Simulation summary

[r²SCAN+rVV10] bare (100)-oriented silicon surface with asymmetric dimers in a primitive (2×2) pattern, N atom (in H8NSi3; bonded to 3 Si) of reacted trisilylamine (split into H8NSi3 (on Si) and H (on Si)), areal coverage of 0.85 per square nanometer (remark: other products may be lower): length of the shortest nitrogen–silicon bond = 1.70 Å, distance from N to its farthest bonded Si neighbor = 1.76 Å, height h above the top non-H atom of the adsorbate-free slab = 2.5 Å
[RPBE//r²SCAN+rVV10] bare HfO2(001) (monoclinic, rearranged, 2.8 O replaced per nm², 2 F added per O removed), removal of one surface atom as HfF4(g), periodic surface cell, 1.05 nm² in area (remark: not checked against measurements; an upper bound): removal energy at the easiest site found, with any ligands taken from the surface = 3.85 eV
[rev-vdW-DF2//r²SCAN+rVV10] bare Mo(110) surface, reaction Mo(C6H6)2 → C12H11Mo* + H* (by C-H scission) at a full inhibitor layer of aniline (bound by aniline → C6H6N* + ½ H2; 2.6 per nm²), 1.54 nm² of surface per supercell (remark: not checked against measurements; an unconfirmed saddle; the inhibitors move aside, over an unknown barrier): reaction barrier from the adsorbed state = 2.04 eV
[rev-vdW-DF2] bare (0001)-oriented α-Al2O3 substrate, ordered monolayer of the phosphonic acid C10H6F17O3P (R-PO(OH)2 → RPO3H* + H*, R = 1H,1H,2H,2H-perfluorodecyl, H* on a surface anion), molecules packed at 3.41 per nm², 2 to a cell (remark: this kind of calculation missed its lab check; such changes were mostly too negative; protons moved, so the layer isn't quite the equation's product; includes a rearrangement of the surface): change in work function after coating, taken as the vacuum-level step with band bending neglected = 1.47 eV
[B2GP-PLYP-D3(BJ)//ωB97X-D3(BJ)] dissociative electron capture by gaseous TeO2F to give TeO2 + F⁻ (remark: not checked against measurements): thermodynamic threshold (T = 0 K) = -1.17 eV
[optB88-vdW//rev-vdW-DF2] reaction Ir(EtCp)(cod)* → Ir(cod)* + (EtCp)* on Ir(211), cod: 1,5-cyclooctadiene (remark: the same calculation in rev-vdW-DF2 missed its lab check): activation energy from the adsorbed reactant = 0.53 eV, transition-state energy relative to the gas-phase reactant = -3.63 eV
[r2SCAN] amorphous In-Ga-Zn oxide (In:Ga:Zn = 3:2:1), In atom (neighbours O at 2.01, 2.05, 2.08 and 2.11 Å; nearest metal Ga at 3.21 Å; 2.72 Å from the defect) at an O vacancy (charge +2; the missing O was bonded to 4 In; nearest metals In at 2.4 Å, In at 2.6 Å, In at 2.6 Å, In at 2.7 Å and Ga at 3.8 Å) (remark: not checked against measurements; a learned potential made the glass; without the cell's charged background, about 0.2 eV higher per unit of positive charge; with the core hole its sign may differ): In 1s XPS binding energy shift (initial-state approximation) referenced to the mean of all In sites in the defect-free film = 0.71 eV, initial-state chemical shift of the In 1s XPS binding energy from the same atom's defect-free value = 0.36 eV
[BEEF-vdW on rescaled rev-vdW-DF2 geometries] Sn in place of one Rh atom 4.3 Å below the Al/Rh-terminated RhAl(110) surface (remark: the same calculation in rev-vdW-DF2 missed its lab check on pure metals): substitution energy E_sub (Sn from solid α-Sn, Rh to solid Rh) = 4.49 eV
[r²SCAN+rVV10] unsupported 6-cation-layer ZrO2 (100) slab cleaved from the antipolar Pbca phase, indices referred to a 10.1 × 5.3 × 5.1 Å cell, 2 O adsorbed as peroxide per 27 Å² surface cell on each side (remark: not checked against measurements): average Bader charge per cation in cation layer 1 from each surface, both sides averaged = 2.60 e, average Bader charge per cation in cation layer 2 from each surface, both sides averaged = 2.68 e, average Bader charge per cation in cation layer 3 from each surface, both sides averaged = 2.68 e
[ωB97M-V//PBE0-D3(BJ)] gas-phase reaction SeH(OtBu) → SeH(OH) + Me2C=CH2 (remark: not checked against measurements): molar enthalpy of reaction, Δ_rH_m, at 298 K = 70.4 kJ/mol, Gibbs energy change on reaction at 298 K and 1 bar = 18 kJ/mol, Gibbs energy change on reaction at 500 K and 1 bar = -18 kJ/mol, Gibbs energy change on reaction at 700 K and 1 bar = -53 kJ/mol
[rev-vdW-DF2//r²SCAN+rVV10] methylated amorphous SiO2 (a model of SiOCH), with 2.8 Si-CH3 and 1.4 OH per nm², reaction O-H* + Ta(NMe2)5 → O-Ta(NMe2)4* + HNMe2 (Ta(NMe2)5 = pentakis(dimethylamido)tantalum) at a full inhibitor layer of bis(dimethylamino)dimethylsilane (bound by SiMe2(NMe2)2 + H* → SiC4H12N* + C2H7N; 0.7 per nm²), 1.45 nm² cell (remark: not checked against measurements; from a constrained structure, not a true saddle; one patch of a glass that a learned potential made; the slab may have a lower form): apparent barrier (transition state vs. separated reactants) = 0.48 eV, reaction barrier from the adsorbed state = 1.15 eV, ΔE‡ shift of the TS level by the inhibitor (inhibited − uninhibited, best site on each) = 1.29 eV
[rev-vdW-DF2] SiHCl3(ads) → SiCl3(ads) + H(ads) on Si-terminated PtSi(011) (axes b < a < c): Si-H bond length in the transition state (breaking bond) = 1.63 Å, magnitude of the TS imaginary frequency with the slab atoms held fixed = 100 cm^-1, total net Bader charge of the adsorbed species in the TS geometry = -0.28 e, E_ZPE(TS) − E_ZPE(IS) = -0.09 eV
[r2SCAN] 4H-silicon carbide, Zn_Si, ground-state structure at each charge state q (remark: the spin is unsure; not checked against measurements): V_rel (q = 0) = 4.7 Å^3, strain derivative of the formation energy in charge state 0 under tensile biaxial strain in the (001) plane = -54 meV/%, dE_f/dε (uniaxial stress ∥ [100], tensile ε > 0, q = 0) = -21 meV/%
[r²SCAN-D4//ωB97X-D3(BJ)] the gas-phase dissociative ionization e⁻ + WO2(OH) → WO2⁺ + OH + 2 e⁻ (remark: not checked against measurements): thermodynamic threshold (T = 0 K) = 14.04 eV
[LAK on r²SCAN geometries] amorphous InGaZnO4, O atom (bonded to 2 Ga and 1 Zn; 3.87 Å from the defect) at interstitial H (charge +1; as a hydroxyl; nearest metals Zn at 2.4 Å, In at 2.7 Å, In at 2.9 Å, Zn at 2.9 Å and In at 2.9 Å) (remark: such values missed their lab check; a learned potential made the glass; includes a lasting rearrangement of the glass): ¹⁷O quadrupole coupling constant (C_Q) = 3.94 MHz
[transition-state theory on optB88-vdW//r²SCAN+rVV10] bare Ru(0001) surface, reaction [C4H9S]* + Ru(tmm)(CO)3 → [C4H9S]Ru(tmm)(CO)2* + CO (Ru(tmm)(CO)3 = tricarbonyl(trimethylenemethane)ruthenium) at a full inhibitor layer of butanethiol (bound by BuSH → C4H9S* + ½ H2; 5.7 per nm²), 1.57 nm² surface unit cell, gas-phase pressure of 10 Pa (remark: not checked against measurements; from a constrained structure, not a true saddle; with estimated vibrations): log10 of the forward rate constant from the adsorbed state (s⁻¹) at 250 °C = -51.4
[PBE0-D3(BJ)] gaseous Ta(NtBu)(OiPr)3: permanent electric dipole moment = 0.97 D, E_HOMO = -6.74 eV, calculated H-L gap = 6.50 eV, ZPE = 1106.7 kJ/mol, S⦵(298 K) = 691 J/(mol K), strongest infrared absorption peak, harmonic wavenumber = 1172 cm^-1
[HSE06] α-germanium selenide, Si_Se: shortest Si–Ge bond length, q = 0 = 2.45 Å, Si displacement from the ideal lattice site, charge state 0 = 0.75 Å, shortest Si–Ge bond length, q = -2 = 2.43 Å, Si displacement from the ideal lattice site, charge state -2 = 0.11 Å
[DD-PBE0 on r²SCAN geometries] an extra La atom in amorphous SiOₓ with x = 1.5, charge +2, Fermi level at mid-gap, mean over cells' lowest sites (remark: not checked against measurements; the glass is a bond-switching model; the glass settled further in some cells): solution energy with a gas-phase La atom as reference = -2.91 eV
[r²SCAN ΔSCF on HSE06 geometries] amorphous SiO2 on amorphous InGaZnO4, Ga atom (bonded to 4 O at 1.84 to 1.90 Å; 2.0 Å into the amorphous InGaZnO4 from the interface) in a stack (remark: atoms' shifts narrowly missed their lab check; one small model of the interface): Ga 2p core-electron binding energy shift (ΔCEBE), with the a-InGaZnO4 interior average set to zero = -0.19 eV
[r²SCAN+rVV10 with PBEsol's Born charges and ε∞] LaScO3 perovskite, single-domain Pnma film, (110) epitaxy, isotropic in-plane strain -2%, pseudocubic b ≥ a, lattice vectors held fixed, 0 K (remark: not checked against measurements): out-of-plane differential permittivity averaged over fields from −1 to +1 MV/cm = 27.3, through-thickness polarization induced by a 1 MV/cm field = 2.33 μC/cm2, stored energy density U (E = 1 MV/cm, out of plane) = 1.16 J/cm³
[HSE06 on r²SCAN geometries] amorphous gallium-zinc oxide (1:1 Ga:Zn), O atom (neighbours Ga at 1.84 Å (which has 4 O), Ga at 1.87 Å (4 O), Zn at 1.98 Å (3 O); 3.26 Å from the defect) at an O vacancy (charge +1; the missing O was bonded to 1 Ga and 2 Zn; nearest metals Zn at 1.6 Å, Zn at 2.0 Å, Ga at 2.8 Å, Ga at 3.2 Å and Ga at 3.4 Å) (remark: a learned potential made the glass; this form is never the stable one in HSE06): s-projected atomic spin population (PAW sphere) = 0.005 electrons, p-orbital spin population in the atom's PAW sphere = 0.036 electrons
[r²SCAN+rVV10//rev-vdW-DF2] H2 on Ni/Si-terminated NiSi(111) in the presence of preadsorbed hydrogen (5.2 × 10¹⁴ atoms/cm²), slab area 1.16 × 10⁻¹⁴ cm² per cell (remark: the same calculation in rev-vdW-DF2 missed its lab check on clean surfaces; the search may have missed a lower arrangement of the layer): energy of adsorption (negative = exothermic) = -0.19 eV
[r²SCAN (VASP)] cubic gold (space group Fm-3m), Ga on Au's site at the intrinsic stacking fault on (111): relaxation volume far from the fault = -1.3 Å^3
[scalar-relativistic r²SCAN] an isolated pair of neutral Ne and K atoms, lowest electronic state found, spin-unrestricted: number of spin-up minus spin-down electrons with the atoms 0.4 Å apart = 3, number of spin-up minus spin-down electrons with the atoms 0.45 Å apart = 3, number of spin-up minus spin-down electrons with the atoms 0.6 Å apart = 1, number of spin-up minus spin-down electrons with the atoms 0.7 Å apart = 1, number of spin-up minus spin-down electrons with the atoms 0.8 Å apart = 1, number of spin-up minus spin-down electrons with the atoms 0.9 Å apart = 1
[ωB97X-D3(BJ)] gas-phase abstraction Rh(acac)(cod) + OH → Rh(CH3C(O)CHC(CH2)O)(cod) + H2O, acac: acetylacetonate, cod: 1,5-cyclooctadiene: C–H interatomic distance for the bond that reacts in the first reactant = 1.10 Å, Mayer bond order (MBO) of the reactive C–H bond in the first reactant = 0.96, q(Rh) (Hirshfeld, reactant 1) = 0.34 e, first-reactant Hirshfeld net charge on the reacting C = -0.12 e
[PBE0-D3(BJ)//ωB97X-D3(BJ)] gas-phase dissociative ionization e⁻ + CoMe(CO)4 → Co(CO)4 + CH3⁺ + 2 e⁻ (remark: not checked against measurements; the double hybrid and the other functionals disagree): thermodynamic threshold (T = 0 K) = 11.55 eV
[r²SCAN with HSE06 band edges] GeSi3 (space group P-4m2), Rh on Ge's site, an ordered alloy, in the growth that favours it most, with chemical potentials relative to the elements of -1.72 eV for Rh and 0 eV for Ge (remark: the defect may not keep this charge in a larger cell; not checked against measurements): ΔEf(q = -2) with the Fermi energy at the VBM = 4.46 eV
[PBE0-D3(BJ)//ωB97X-D3(BJ)] the gas-phase dissociative electron attachment e⁻ + Ga(allyl)Me → GaMe + allyl⁻ (remark: not checked against measurements): thermodynamic threshold (T = 0 K) = 0.42 eV
[rev-vdW-DF2] the reaction AlH3I* → AlH2I* + H* on Cu(111) (remark: this method missed its lab check; a bond is so stretched that an adsorbate may be little more than its pieces; the path may not begin at the reactant's pose; the saddle is mainly another motion than the bond's breaking): activation energy from the adsorbed reactant = 0.04 eV
[r2SCAN] amorphous multicomponent oxide with In, Ga and Zn cations in a mole ratio of 1:3:6, O atom (bonded to 1 Ga and 3 Zn; 3.15 Å from the defect) at an O vacancy (charge 0; the missing O was bonded to 1 Ga and 3 Zn; nearest metals Zn at 1.5 Å, Ga at 1.5 Å, Zn at 2.0 Å, Zn at 2.3 Å and Zn at 3.4 Å) (remark: not checked against measurements; a learned potential made the glass; with the core hole its sign may differ): O 1s XPS binding energy shift (initial-state approximation) referenced to the mean of all O sites in the defect-free film = 0.32 eV, initial-state chemical shift of the O 1s XPS binding energy from the same atom's defect-free value = 0.18 eV
[HISS] O-deficient site (V_O) with 2 F added, close to the a-HfO2/a-InGa3Zn2O8 interface, 1.0 Å deep in a-HfO2, measured from interface 1 (remark: one site in one model; one charge is only metastable; the glass itself may hold the carrier; the same calculation in HSE06 missed its lab check): Et − Ev (+1/0), a-InGa3Zn2O8 = 0.48 eV